We ran DFT-PBEsol on Pca2_1 HfO₂:(Y,Gd) with 6.25% Y and 6.25% Gd on the cation sublattice and 3.12% charge-compensating V_O on the O sublattice (stress-free, one quasi-random Hf28Y2Gd2O62 cell) (remark: not checked against measurements) and found that its a lattice parameter is 5.247 Å, its unit-cell edge b is 5.058 Å and its unit-cell dimension along the c axis is 5.109 Å. We ran DD-PBE0 on HSE06 geometries on substitutional nitrogen on the oxygen site complexed with a hydrogen interstitial (N_O–Hᵢ) in β-Ga₂O₃ (charge +1, spin 1/2, on the O site with 3 Ga at a mean 1.87 Å, about C1 symmetry, nucleus: N with 3 Ga at 1.87 to 1.96 Å, part of the defect and with the most spin) (remark: this charge is never the stable one) and found that its isotropic hyperfine parameter A_iso of ¹⁴N is 34.3 MHz, its ¹⁴N anisotropic hyperfine constant b (A∥ = a + 2b) is 41.5 MHz, its ¹⁴N quadrupole coupling constant e²qQ/h is 4.20 MHz and its Voronoi spin population of the atom is 0.889 electrons. We ran r2SCAN+rVV10 on the reaction PH3(g) + Cl* → PH2* + HCl(g) (exchange with a surface group; the two bonds swap partners) at a surface Ge atom on Cl-covered Ge(111) (1.25 nm² cell) and found that its d(P-Ge) of the new bond, product is 2.33 Å. We ran r2SCAN-D4//ωB97X-D3(BJ) on the gas-phase dissociative electron attachment e⁻ + Si(O)MeF → SiMeF⁻ + O (remark: not checked against measurements) and found that its reaction threshold energy from thermochemistry at 0 K is 5.81 eV. When N on O's site in a stack of monoclinic HfO2(001) between TaN(001) electrodes (8.9 Å from the electrode's outer plane at interface 1, in the monoclinic HfO2, at a site bonded to 3 Hf, 7.5×10¹³ per cm²) is calculated with DFT-HSE06 (remark: one site in one model; not checked against measurements), the E^f at E_F of the metal electrode, vs. N₂ and O₂ molecules is 2.91 eV. We ran a collision-limit estimate on PBE0-D3(BJ) on the gas-phase reaction Fe(C6H6)(dmbd) → Fe(dmbd) + C6H6 (dmbd: 2,3-dimethylbutadiene) (remark: not checked against measurements) and found that its log10 k_∞ (s⁻¹), upper bound, 200 °C is 3.5, its log10 k_∞ (s⁻¹), upper bound, 300 °C is 6.5 and its log10 k_∞ (s⁻¹), upper bound, 400 °C is 8.6. When a cobalt interstitial (Coᵢ) in tetragonal ZrO₂ is calculated with DFT-HSE06 (remark: a lower state may be missing; a further charge may be stable; the carriers may be the host's own; a charge may not be stable; this method missed its lab check), the highest stable charge state is 7 e. When gaseous TaCl4⁻ (triplet, anion of: tantalum tetrachloride) is calculated with ωB97X-D3(BJ) (remark: a ground state's spin is unsure), the distance from central Ta to ligand Cl is 2.376 Å, the Cl-Ta-Cl bond angle (min.) is 109 deg and the θ_max(Cl–Ta–Cl) is 110 deg.